Simulation summary

Within SCAN, GaO6Sc3 (space group R-3) (remark: doubtful: it includes the strain energy of another functional's geometry) is found to have an energy of mixing from Sc2O3 and Ga2O3 in the R-3 structure of 20.93 meV/atom.

Within SCAN, Ga3O6Sc (space group R3) (remark: doubtful: it includes the strain energy of another functional's geometry) is found to have an energy of mixing from Sc2O3 and Ga2O3 in the R-3 structure of 34.04 meV/atom.